DFT results

HISS run on a regular Si-Si bond with added H near the interface of SiO2 on Si0.5Ge0.5(001) strained to Si, 1.6 Å into the Si0.5Ge0.5 from interface 1 (remark: one site in one model; its depth differs with its charge; the same calculation in HSE06 missed its lab check) finished: trap energy ET − EV for the +1/-1 transition, with respect to the Si0.5Ge0.5 valence band = 0.56 eV